Computed values

monoclinic ordered Zr1.5Ti0.5PTe2 (space group Pm) by r²SCAN+D3(BJ) => density 6.119 g/cm³, mean distance to the nearest neighbour 2.685 Å, lattice constant a 6.548 Å, lattice constant b 3.779 Å, lattice constant c 10.04 Å, β of the conventional cell 102.5 °
orthorhombic Ba2PtO4 (space group Cmmm) by DFT-HSE06 => density 6.583 g/cm³, mean distance to the nearest neighbour 2.231 Å, lattice constant a 7.982 Å, lattice constant b 10.00 Å, lattice constant c 3.373 Å, mean distance from the Ba site to its 6 nearest neighbours 2.636 Å